Simulation summary

cubic BiRhZr6 in Pm-3, no. 200 by r²SCAN → Zr 4d electron count per atom (filled states) 3.1, centroid of the occupied Zr 4d PDOS (EF = 0) -1.38 eV, Rh 4d electron count per atom (filled states) 8.2, centroid of the occupied Rh 4d PDOS (EF = 0) -2.31 eV, Bi 6s electron count per atom (filled states) 1.6, centroid of the occupied Bi 6s PDOS (EF = 0) -11.93 eV
La5Mo4O16 in P1 by r2SCAN+U → La 5d electron count per atom (filled states) 1.1, normalized first moment of the occupied La 5d projected density of states about the VBM -4.44 eV, La 4f electron count per atom (filled states) 0.2, normalized first moment of the occupied La 4f projected density of states about the VBM -3.40 eV, Mo 4d electron count per atom (filled states) 3.7, normalized first moment of the occupied Mo 4d projected density of states about the VBM -4.33 eV